1. NH$_2$NH on Rh(100): RPBE//rev-vdW-DF2 (remark: the same calculation in rev-vdW-DF2 missed its lab check) reaction energy of formation from gaseous NH$_3$ and gaseous H$_2$ 1.40 eV
2. silicon adatom on silicon-precovered ruthenium (0001) (11.8 × 10¹⁴ preadsorbed atoms/cm²), A = 1.02 nm²: optB88-vdW//rev-vdW-DF2 (remark: the same calculation in rev-vdW-DF2 missed its lab check on clean surfaces; the layer has a lower arrangement that the search missed) reaction energy of formation from gaseous SiH$_4$ and gaseous H$_2$ -0.62 eV, coverage-induced change in adsorption energy from the clean surface (positive if weaker) 0.51 eV
3. CCCH$_2$CH$_2$CHO on Ir(100): optB88-vdW//rev-vdW-DF2 (remark: the same calculation in rev-vdW-DF2 missed its lab check) formation energy referenced to gas-phase CH$_4$, H$_2$O and H$_2$ 4.14 eV